Crystal & Space group & Case & Method & E − E(R3 order, 75% unlike pairs) [meV/atom] \\
\hline
AlGaIn2S6 & R3 & R3 ordered phase, 100% dissimilar pairs & GGA-PBEsol & 0.565 \\
AlScGa2O6 & R3 & R3 ordered phase, 88% dissimilar pairs & SevenNet-0 (machine-learned potential) & 2.368 \\